{"compound": "gamma-K2CO3", "method": "r2SCANh", "calculated energy gap [eV]": 5.46}